PBE predicts that Ca2Pt (Fm-3m) has a formation energy of -0.8 eV/atom.

PBEsol gives Ti3Ge (I-4) a formation energy of -0.5 eV/atom.

r2SCAN predicts that KLiO (Cmce) has a formation energy of -1.6 eV/atom.

r2SCAN gives YCu3As2 (P-3m1) a formation energy of -0.6 eV/atom.

r2SCAN predicts that PrCo2Ga5 (Immm) has a formation energy of -0.4 eV/atom.

r2SCAN predicts that Nd3Lu4Mg13 (P4/mmm) has a formation energy of -0.1 eV/atom.

r2SCAN predicts that Ba2H3Br (P-3m1) has a formation energy of -1.2 eV/atom.

r2SCAN+rVV10 gives K2ZnI4 (dipotassium tetraiodozincate) (P21/m) a formation energy of -1.3 eV/atom.

r2SCAN+rVV10 gives Tl2Cd3Br8 (R-3m) a formation energy of -1.0 eV/atom.

r2SCAN+rVV10 predicts that LiBiOCl2 (P4/nmm) has a formation energy of -1.7 eV/atom.

PBEsol predicts that Sr2ZnF6 (P21/c) has a formation energy of -3.4 eV/atom.

LDA gives K3Na3La4O9 (R3m) a formation energy of -2.6 eV/atom.

r2SCAN+rVV10 gives Ta2NbBi (Pmm2) (spin-unpolarized) a formation energy of 0.0 eV/atom.

r2SCAN predicts that CaBe2Ge2-type BaPt2As2 has a formation energy of -0.8 eV/atom.

r2SCAN+rVV10 gives Nb3Cl7 (I4/m) a formation energy of -1.5 eV/atom.

r2SCAN+rVV10 gives Cr2Te2BrCl (Pmm2) a formation energy of -0.8 eV/atom.